| Compound | System | Method | Bond order (Wiberg) of the Hf–N linkage to the departing fragment | Intrinsic atomic orbital (IAO) charge on the Hf center [e] | IAO charge q(N) of the leaving atom [e] |
|---|---|---|---|---|---|
| second transition state in the aqueous cleavage of the Hf-N bond of HfF3-NHHf(OH)3 (a cluster model of the oxidised surface of a nitride of Hf) by F⁻ | 3 further explicit waters, etchant at 1 mol/L, a path on which the metal first binds the new group; at this point: Hf-N breaks | ωB97M-V/SMD//B3LYP-D4 | 0.07 | 1.85 | -1.00 |